Q: What does HSE06 give for the (10-14) face of rhombohedral TlErS2 in R-3m, no. 166 (S-terminated, with TlEr beneath, from the bulk band edges) (remark: 4f levels left out)?
A: The ionization energy is 4.48 eV.

Q: What does r²SCAN+U give for the (1 0 -2) face of monoclinic AgZnNiF6 in C2/c, no. 15 (F-terminated, with 2 F, F, AgZnNi and 2 F beneath)?
A: The outer atoms move out from slab middle (F) is -1.38 Å.

Task: estimate the r²SCAN result for diffusion of Ga-site Mg via Ga vacancies in zinc blende GaAs in F-43m, no. 216 (4- charge state) (remark: The guest and the vacancy have formal charges of one sign, so they may repel, and be kept together only by the definition; In r2SCAN a form with the empty site further from the guest, or the host further rearranged, lies up to 0.2 eV below the lowest compact form; The r2SCAN search in 216 sites also met a path whose top is at only about 1.8 eV).
Answer: migration barrier (in all three dimensions) 2.11 eV and top of the highest hop in which the guest moves 0.99 eV

Q: What does r²SCAN+rVV10 with HSE06 band edges give for an Y vacancy (V_Y) in monoclinic Rb2YScTe4 in P2/m, no. 10 (remark: further charges may be stable)?
A: The zero phonon line (electron capture at charge -2) is 0.74 eV, the relaxation energy (electron capture at charge -2) is 0.33 eV, the mean phonon energy (electron capture at charge -2) is 17 meV, the lower bound on the Huang Rhys factor (electron capture at charge -2) is 19.8, the classical barrier to nonradiative capture (electron capture at charge -2) is 0.13 eV and the emission peak if radiative (electron capture at charge -2) is 0.41 eV.